{"compound": "CoAgInBi", "space_group": "Pmn21", "system": "-2.25% uniaxial strain along [100], other dimensions held", "method": "PBEsol", "density of states N(E) averaged over approximately E_F ± 0.2 eV [states/eV per atom]": 0.561, "E_strained − E_unstrained [meV per atom]": 4.036, "σ (uniaxial, tension positive) [GPa]": -2.884}